DFT results

[GGA-PBE] orthorhombic tridymite (SiO2) [C222_1], -2% biaxial strain parallel to (001) (remark: doubtful): hole mass (harmonic mean over directions) = 2.424 m_e
[GGA-PBEsol] CdBaF4 [R-3m] (remark: doubtful): hole mass (harmonic mean over directions) = 5.234 m_e
[r²SCAN] CaO2 [I4/mmm]: hole mass (harmonic mean over directions) = 2.023 m_e
[GLLB-SC] zinc-blende AlAs [F-43m], -1.6% biaxial strain in the (110) plane: hole mass (harmonic mean over directions) = 0.291 m_e
[PBE+D3(BJ)] BiSbSTe2 [R3m], -2% biaxial strain parallel to (0001): hole mass (harmonic mean over directions) = 0.201 m_e, energy relative to the unstrained cell = 5.895 meV/atom, mean in-plane stress, positive in tension = -1.638 GPa
[r²SCAN] BAlN2 [P-4m2] (remark: doubtful): hole mass (harmonic mean over directions) = 0.711 m_e
[GGA-PBEsol] SnZrSr2O6 [P4/m], -1% biaxial strain parallel to (001): hole mass (harmonic mean over directions) = 1.134 m_e, energy relative to the unstrained cell = 2.506 meV/atom, mean in-plane stress, positive in tension = -2.908 GPa
[LDA] Zn3GeO4 [R3m], +1% biaxial strain in the (0001) plane (remark: doubtful): hole mass (harmonic mean over directions) = 2.855 m_e
[r²SCAN] TiAl2SrO6 [R32], at 1.5 gigapascals: hole mass (harmonic mean over directions) = 1.334 m_e
[GGA-PBEsol] Ti2ZrHfO8 [C222], +1.6% strain applied along the [001] axis (remark: doubtful): hole mass (harmonic mean over directions) = 2.505 m_e
[GGA-PBEsol] TaVO5 [P21/m]: hole mass (harmonic mean over directions) = 2.535 m_e
[GGA-PBEsol] TiHfAl4O10 [Amm2], +1.2% biaxial strain parallel to (001): hole mass (harmonic mean over directions) = 1.083 m_e, energy relative to the unstrained cell = 3.202 meV/atom, mean in-plane stress, positive in tension = 4.291 GPa
[GGA-PBE] Al3GaPAs3 [Cm], -0.8% strain applied along the [010] axis: hole mass (harmonic mean over directions) = 0.218 m_e, energy relative to the unstrained cell = 0.528 meV/atom, uniaxial stress, positive in tension = -0.899 GPa
[GGA-PBEsol] TiHfS4 [Pmmn]: hole mass (harmonic mean over directions) = 0.314 m_e
[GGA-PBEsol] Zn3Mg2O5 [R3m], -0.75% biaxial strain parallel to (11-20): hole mass (harmonic mean over directions) = 0.765 m_e, energy relative to the unstrained cell = 1.010 meV/atom, mean in-plane stress, positive in tension = -1.637 GPa
[GGA-PBEsol] Ga5InN6 [P31m]: hole mass (harmonic mean over directions) = 0.371 m_e